Simulation summary

Ba$_2$ZrH$_8$ in Pnma, No. 62 | r2SCAN with spin–orbit coupling | magnitude of the valence-band spin splitting 0.00 meV | linear-in-k valence-band spin-splitting parameter 0.00 eV Å | conduction-band spin splitting Δ$_c$ 0.00 meV | k-linear conduction-band spin-splitting coefficient 0.00 eV Å